Simulation summary

[PBEsol] diffusion of the interstitial F along the Σ5 (310)[001] symmetric tilt grain boundary in fluorite NiSi2 (remark: not checked against measurements): defect segregation energy, E_seg, from the NiSi2 bulk to the boundary (negative for attraction) = -2.07 eV